{"formula": "transition state in the aqueous oxidation of the Si-H bond of Si(SiH3)3-H (a cluster model of silicon) by HOCl", "case": "3 further explicit waters, etchant at 1 mol/L, one-step oxidation; at this point: Si-O forms, H-O forms, Si-H breaks, O-Cl breaks and H transfer", "xc": "ωB97M-V/SMD//B3LYP-D4", "Si-H Wiberg bond order (bond to the leaving group)": 0.63, "IAO charge on the central Si atom [e]": 0.34, "IAO-derived partial atomic charge on the H being displaced [e]": -0.08, "Wiberg bond order of the Si–O bond being formed": 0.43}
{"formula": "transition state in the aqueous cleavage of the Si-H bond of SiH(SiH3)2-H (a cluster model of silicon) by HF", "case": "no further explicit waters, etchant at 1 mol/L, direct path with no adduct; at this point: Si-F forms, Si-H breaks and H transfer", "xc": "ωB97M-V/SMD//B3LYP-D4", "Si-H Wiberg bond order (bond to the leaving group)": 0.37, "IAO charge on the central Si atom [e]": 0.48, "IAO-derived partial atomic charge on the H being displaced [e]": -0.02, "Wiberg bond order of the Si–F bond being formed": 0.16}
{"formula": "first transition state in the aqueous cleavage of the Si-H bond of Si(SiH3)2(OH)-H (a cluster model of silicon) by F⁻ with NH4⁺", "case": "3 further explicit waters, etchant at 1 mol/L, its parts already together, associative path; at this point: Si-F forms", "xc": "ωB97M-V/SMD//B3LYP-D4", "Si-H Wiberg bond order (bond to the leaving group)": 0.83, "IAO charge on the central Si atom [e]": 0.75, "IAO-derived partial atomic charge on the H being displaced [e]": -0.25, "Wiberg bond order of the Si–F bond being formed": 0.21}
{"formula": "SiH(SiH3)(OH)-H with aqueous solvation", "case": "before any attack on the bond shown by the dash", "xc": "ωB97M-V/SMD//B3LYP-D4", "Si-H Wiberg bond order (bond to the leaving group)": 0.91, "IAO charge on the central Si atom [e]": 0.87, "IAO-derived partial atomic charge on the H being displaced [e]": -0.18, "ε_HOMO [eV]": -10.130, "LUMO energy (may be a diffuse state) [eV]": 0.879}
{"formula": "the second transition state in the aqueous cleavage of the Si-H bond of SiH(OH)2-H by HF2⁻", "case": "3 further explicit waters, etchant at 1 mol/L, associative path; at this point: Si-H breaks and H transfer", "xc": "ωB97M-V/SMD//B3LYP-D4", "Si-H Wiberg bond order (bond to the leaving group)": 0.35, "IAO charge on the central Si atom [e]": 1.59, "IAO-derived partial atomic charge on the H being displaced [e]": -0.31}
{"formula": "first transition state in the aqueous cleavage of the Si-H bond of SiH(OH)2-H by OH⁻", "case": "3 further explicit waters, etchant at 1 mol/L, associative path; at this point: Si-O forms", "xc": "ωB97M-V/SMD//B3LYP-D4", "Si-H Wiberg bond order (bond to the leaving group)": 0.84, "IAO charge on the central Si atom [e]": 1.36, "IAO-derived partial atomic charge on the H being displaced [e]": -0.24, "Wiberg bond order of the Si–O bond being formed": 0.17}
{"formula": "second transition state in the aqueous cleavage of the Si-H bond of Si(GeH3)3-H (a cluster model of SiGe) by F⁻ with NH4⁺", "case": "3 further explicit waters, etchant at 1 mol/L, its parts already together, associative path; at this point: Si-H breaks and H transfer", "xc": "ωB97M-V/SMD//B3LYP-D4", "Si-H Wiberg bond order (bond to the leaving group)": 0.26, "IAO charge on the central Si atom [e]": 0.52, "IAO-derived partial atomic charge on the H being displaced [e]": -0.23}
{"formula": "second transition state in the aqueous oxidation of the Si-H bond of SiH(SiH3)2-H (a cluster model of silicon) by HO2⁻", "case": "2 further explicit waters, etchant at 1 mol/L, multistep oxidation; at this point: H-O forms, Si-H breaks, O-O breaks and H transfer", "xc": "ωB97M-V/SMD//B3LYP-D4", "remark": "probably too high, as this functional overestimates saddles with a long O-O bond", "Si-H Wiberg bond order (bond to the leaving group)": 0.50, "IAO charge on the central Si atom [e]": 0.52, "IAO-derived partial atomic charge on the H being displaced [e]": -0.18}